{"compound": "Zr4N5", "space_group": "No. 12", "method": "r2SCAN+rVV10", "density of electronic states g(E) within roughly 0.2 eV on either side of the Fermi level [states/eV per atom]": 0.213}